Simulation summary

tetragonal BaLa5Al2O2 in P4/mmm, tetragonal / r2SCAN+rVV10 / K0 64 GPa
beta-GaS in P6_3/mmc, hexagonal / DD-RSH-CAM with spin-orbit coupling / offset of the lowest direct gap above the band gap calculated with DD-RSH-CAM 0.44 eV
monoclinic Cu2PdO4 in C2/m, monoclinic / r2SCAN meta-GGA / mass density 6.38 g cm⁻³ / ΔE vs. competing phases 12 meV atom⁻¹ / cohesive energy per atom 3.95 eV per atom / D(EF) 0.40 per eV per atom
monoclinic YbV31C31H in C2/m, monoclinic / r2SCAN meta-GGA / calculated bandgap 0.0 eV
hexagonal Ni6InTe in P-6m2, hexagonal / r2SCAN+rVV10 (remark: the magnetic order is undecided) / largest local moment 0.08 Bohr magnetons / saturation magnetic polarisation Js 0.03 T / magnitude of the spin polarisation P at the Fermi energy 2 % / energy of the lowest non-ferromagnetic order relative to the ferromagnetic state 0.2 meV per magnetic atom
(10-11) Zr2AlN MAX phase surface / r2SCAN+rVV10 / surface energy per unit area 2.0 J m-2
trigonal Li2PbZn3O6 in P31m, trigonal / r2SCAN+rVV10 / K0 100 GPa
monoclinic MgFeO2 in P2_1/c, monoclinic / r2SCAN+U / calculated bandgap 2.7 eV